Computed values

At the r2SCAN+rVV10 level, CaCu2Al3 (space group P6/mmm, no. 191) shows a formation enthalpy of -0.35 eV atom⁻¹.
At the r2SCAN, from the optical spectrum level, Mg2CdIn (space group I4/mmm, no. 139) shows a plasma frequency of the Drude term of 8.88 eV.